DFT results

Calculations on a perfect crystal of L12 Al3Sc (pulled normal to (111) at 0 K with the lateral lattice held and no shear, in its smallest cell, which allows no slip) with PBEsol (remark: not checked against measurements) yield an ideal tensile strength σ_max (peak normal stress) of 16.3 GPa.